[DFT (LDA)] ScTaS4 in P2/m, sheet, 1 layer (remark: doubtful: it includes the strain energy of another functional's geometry): ΔE_f = -1.41 eV/atom
[OFR2] Mn2Co4Au2N in I4/mmm (remark: doubtful: it includes the strain energy of another functional's geometry): ΔE_f = -0.07 eV/atom